Computed values

| Formula | Case | Functional | Remark | Result |
|---|---|---|---|---|
| AlN in non-crystalline form | one He atom, in one cell's bottleneck window, ringed by 4 aluminum and 4 nitrogen atoms, centered 1.82 Å from the nearest atom of the unperturbed matrix, closest approach 1.96 Å between helium and aluminum | r2SCAN on r2SCAN+rVV10 geometries | not checked against measurements; a learned potential made the glass | activation energy of permeability (peak of the lowest-barrier path across the glass, gas-phase reference) 2.49 eV; percolation barrier for diffusion through the glass, measured from the deepest site 1.78 eV |
| GaMe3 adsorbed on amorphous HfO2 with 6.7 OH per nm² | coverage 0.84 per nm², intact | RPBE-D3//r2SCAN+rVV10 | not checked against measurements; one small patch, and a learned potential made the glass | E_ads (negative for stable adsorption) -0.88 eV |